Formula; Symmetry; Case; Method; Electron deformation potential [eV]
cubic C3 Sc4; I4̄3d; temperature: 900, bands: hse06, carriers: electrons, doping: 19; strained cells' levels (r2SCAN, without spin-orbit coupling); 3.7